formula, symmetry, case, measured, theory, remark, result
Ga23GeSe12S12, "P31m, no. 157", -, -, TPSSh, doubtful, calculated largest energy gap near the Fermi level 0.613 eV
IrTe6Br3, "R-3c, no. 167", -, -, DD-r2SCANH, -, calculated largest energy gap near the Fermi level 1.713 eV; calculated electronic gap between occupied and empty levels 1.713 eV
wurtzite GaAs, -, -, "GaAs (phase not stated): band gap 1.4 eV (direct, absorption edge)", HSE06, -, calculated largest energy gap near the Fermi level 1.284 eV; calculated electronic gap between occupied and empty levels 1.284 eV
In2GaAs3, "R3, no. 146", "Al-on-Ga substitution (AlGa) (site 1 of 2), on 1 of 4 sublattice sites", -, HSE06, -, calculated largest energy gap near the Fermi level 0.645 eV; calculated electronic gap between occupied and empty levels 0.645 eV
Sr6HfO8, "Fm-3m, no. 225", "Br-on-O substitution (BrO) (6-fold site), doped with 6.25% bromine", -, PBEsol, -, calculated largest energy gap near the Fermi level 3.336 eV; calculated electronic gap between occupied and empty levels 0.000 eV
SnS2, "I41/amd, no. 141", -, SnS2 (P-3m1): band gap 2.1 eV (n-type), DD-r2SCANH, -, calculated largest energy gap near the Fermi level 2.395 eV; calculated electronic gap between occupied and empty levels 2.395 eV
Mg3Cd3S4Te2, "P3m1, no. 156", "neutral Cd monovacancy (VCd) (next to 3 S and 1 Te), supercell of 48 atoms", -, HSE06, -, calculated largest energy gap near the Fermi level 1.143 eV; calculated electronic gap between occupied and empty levels 0.000 eV
HgTe, "P3221, no. 154", "Mo-on-Hg substitution (MoHg), on 1 of 12 sublattice sites", "undoped HgTe (zincblende, F-43m): band gap 0.0 eV (298 K, zero-gap, direct)", CAM-B3LYP, -, calculated largest energy gap near the Fermi level 1.141 eV; calculated electronic gap between occupied and empty levels 0.000 eV; largest local spin magnetic moment μ_spin 2.232 Bohr magnetons
Si2N2O, Cmc21, "Rh substituting for Si, 1 in 12", -, AM05, -, calculated largest energy gap near the Fermi level 2.537 eV; calculated electronic gap between occupied and empty levels 0.456 eV
Cd7Se6Te, "R3m, no. 160", "neutral Cd monovacancy (VCd) (site 5 of 7), supercell of 42 atoms", -, r2SCAN, doubtful, calculated largest energy gap near the Fermi level 0.782 eV
Cu2HgSiS4, "Pmn21, no. 31", "Tl-on-Hg substitution (TlHg), on 1 of 4 sublattice sites", -, HSE06, "doubtful: a hybrid seldom loses a moment, so this one has probably kept a false state from its start", calculated largest energy gap near the Fermi level 1.172 eV; calculated electronic gap between occupied and empty levels 0.000 eV; total spin moment per cell 0.000 Bohr magnetons; largest local spin magnetic moment μ_spin 0.000 Bohr magnetons
Ba3Sr4O7, "Immm, no. 71", "Pb-on-Sr substitution (PbSr) (site 2 of 2), on 1 of 8 sublattice sites", -, HSE06, -, calculated largest energy gap near the Fermi level 3.711 eV; calculated electronic gap between occupied and empty levels 3.711 eV
Ta4Pt5Ge5, "P1, no. 1", "Sn-on-Ge substitution (SnGe) (9-fold site), on 1 of 10 sublattice sites", -, r2SCAN, -, calculated largest energy gap near the Fermi level 1.249 eV; calculated electronic gap between occupied and empty levels 1.249 eV
K4MnCl6, Im-3m, "Br substituting for Cl, 1 in 18", -, HSE06, -, calculated largest energy gap near the Fermi level 4.449 eV; calculated electronic gap between occupied and empty levels 4.449 eV; total spin moment per cell 15 Bohr magnetons; largest local spin magnetic moment μ_spin 4.627 Bohr magnetons
Cd4SSe3, P3m1, -, -, r2SCAN, -, calculated largest energy gap near the Fermi level 1.125 eV; calculated electronic gap between occupied and empty levels 1.125 eV
zircon-type GdVO4, -, "C-on-O substitution (C_O), on 1 of 24 sublattice sites", -, HSE06, -, calculated largest energy gap near the Fermi level 2.690 eV; calculated electronic gap between occupied and empty levels 2.690 eV; total spin moment per cell 44 Bohr magnetons; largest local spin magnetic moment μ_spin 6.976 Bohr magnetons